formula & symmetry & method & remark & high-frequency relative permittivity & n & birefringence Δn & R (below E_g) & electronic polarizability volume [Å³ per formula unit] & highest infrared-active longitudinal optical mode frequency [1/cm] & measured \\
\hline
SiO2 & C2/m & DFT-r2SCAN & has imaginary modes & 2.02 & 1.42 & 0.014 & 0.030 & 2.99 & 1273 & SiO2 (amorphous): electronic permittivity 2.13; SiO2 (amorphous, silica glass): refractive index 1.459 (fibre); SiO2 (quartz (amethyst), P3121): size of the birefringence 0.009 (single crystal) \\